Simulation summary

When hexafluorobutadiene adsorbed on dried amorphous SiO2, with strained, exposed Si and 1.4 free OH per nm² (coverage 0.69 per nm², reacted: 1 of its C on 1 O, 1 of its C on 1 Si, inserted into a surface bond, and in the surface 1 Si-O bond opened) is calculated with rev-vdW-DF2//r2SCAN+rVV10 (remark: the same calculation in r2SCAN+rVV10 missed its lab check; one small patch, and a learned potential made the glass; the surface is metastable, as it has a lower form; other products may be lower), the energy change on reactive adsorption of the gas-phase molecule (negative if exothermic) is -1.74 eV. We ran HSE06-D3//r2SCAN+rVV10 on butanal adsorbed on Si(100)-(2×1), with one OH and one H on each dimer, and every OH on the same side of the row (coverage 0.85 per nm², reacted: its O on 1 Si, 1 of its C on 1 Si, inserted into a surface bond, and in the surface 1 Si-Si bond opened) (remark: not checked against measurements; other products may be lower) and found that its energy change on reactive adsorption of the gas-phase molecule (negative if exothermic) is -1.82 eV. We ran ωB97M-V//r2SCAN+rVV10 on adsorbed SiCl4 on bare amorphous Al2O3 (coverage 0.90 per nm², reacted: split into SiCl2 (on O) and 2 × Cl (on Al), 2 Si-Cl bonds opened) (remark: not checked against measurements; one small patch, and a learned potential made the glass; other products may be lower) and found that its energy change on reactive adsorption of the gas-phase molecule (negative if exothermic) is -3.11 eV. We ran HSE06-D3//r2SCAN+rVV10 on AlMe3 adsorbed on chlorinated rutile TiO2(110), with 2.6 terminal Cl and 2.6 bridging Cl per nm² (coverage 0.87 per nm², reacted: split into AlCH3 (on Cl and O) and C2H6 (unbound), 2 Al-C bonds opened and 1 C-C bond formed) (remark: not checked against measurements; electrons probably enter the slab's conduction band, so it's sensitive to the cell and method; depends on the slab's thickness; counts from the monomer, though the vapour can be largely dimers; other products may be lower) and found that its energy change on reactive adsorption of the gas-phase molecule (negative if exothermic) is -3.13 eV. When SOCl2 on H-terminated Si0.5Ge0.5(100)-(2×1), with one H per dimer atom (coverage 0.82 per nm², reacted: split into SOCl (on Si) and Cl (on Ge), 1 S-Cl bond opened) is calculated with RPBE-D3//r2SCAN+rVV10 (remark: not checked against measurements; one random arrangement of the alloy; other products may be lower), the energy change on reactive adsorption of the gas-phase molecule (negative if exothermic) is -1.40 eV. We ran HSE06-D3//r2SCAN+rVV10 on NF3 adsorbed on hydroxylated monoclinic HfO2(-111), with 2.3 terminal OH, 2.3 bridging OH and 2.3 H2O per nm² (coverage 0.76 per nm², reacted: split into NOF (with O from the surface, unbound) and 2 × F (on Hf), 2 F-N bonds opened) (remark: not checked against measurements; other products may be lower) and found that its energy change on reactive adsorption of the gas-phase molecule (negative if exothermic) is -4.74 eV. We ran vdW-DF2 on SOCl2 adsorbed on bare Ru(0001) (coverage 0.99 per nm², reacted: split into SO (on Ru) and 2 × Cl (on Ru), 2 S-Cl bonds opened) (remark: the same calculation in r2SCAN+rVV10 missed its lab check) and found that its energy change on reactive adsorption of the gas-phase molecule (negative if exothermic) is -5.44 eV. When trimethyl(pyrrolidino)silane adsorbed on TiN(111), with a full layer of O in the places of the next N, and H on one O in three (coverage 1.08 per nm², reacted: SiC7H18N (with H from the surface, unbound)) is calculated with rev-vdW-DF2 (remark: not checked against measurements; an idealized termination; other products may be lower), the energy change on reactive adsorption of the gas-phase molecule (negative if exothermic) is -1.34 eV. When AlCl3 adsorbed at the hydroxylated (111) facet of bixbyite-structured In2O3 bearing 3.4 bridging OH groups per nm² (coverage 0.56 per nm², reacted: split into AlCl2 (on O) and Cl (on In), 1 Al-Cl bond opened) is calculated with rev-vdW-DF2//r2SCAN+rVV10 (remark: not checked against measurements; counts from the monomer, though the vapour can be largely dimers; other products may be lower), the energy change on reactive adsorption of the gas-phase molecule (negative if exothermic) is -3.26 eV. We ran rev-vdW-DF2 on H2S adsorbed on bare tetragonal W2N(001), of the β-Mo2N type (coverage 0.68 per nm², reacted: split into S (on W) and 2 × H (on W), 2 S-H bonds opened) (remark: the same calculation in r2SCAN+rVV10 missed its lab check; the product may have another structure in this method; the clean slab may have lower forms; the surface is metastable, as it has a lower form; other products may be lower) and found that its energy change on reactive adsorption of the gas-phase molecule (negative if exothermic) is -4.09 eV. When H2O on clean AlN(10-10) (coverage 1.08 per nm², reacted: split into OH (on Al) and H (on N), 1 O-H bond opened) is calculated with ωB97M-V//r2SCAN+rVV10 (remark: not checked against measurements), the energy change on reactive adsorption of the gas-phase molecule (negative if exothermic) is -3.13 eV. When an otherwise bare GaN(10-10) slab with adsorbed ethanethiol (coverage 1.01 per nm², reacted: split into C2H5S (on Ga) and H (on N), 1 S-H bond opened) is calculated with RPBE-D3//r2SCAN+rVV10 (remark: not checked against measurements; other products may be lower), the energy change on reactive adsorption of the gas-phase molecule (negative if exothermic) is -2.61 eV. When GeH4 adsorbed on the clean Cu(111) surface (coverage 1.14 per nm², reacted: split into GeH3 (on Cu) and H (on Cu), 1 Ge-H bond opened) is calculated with RPBE (remark: the same calculation in r2SCAN+rVV10 missed its lab check; other products may be lower), the energy change on reactive adsorption of the gas-phase molecule (negative if exothermic) is -0.19 eV. We ran r2SCAN+rVV10 on CF3COOH on Ir(111) precovered with 0.25 ML O in fcc sites, (2×2) cell (coverage 0.98 per nm², reacted: split into C2O2F3 (on Ir) and H (on O), 1 O-H bond opened) (remark: not checked against measurements; other products may be lower) and found that its energy change on reactive adsorption of the gas-phase molecule (negative if exothermic) is -1.54 eV.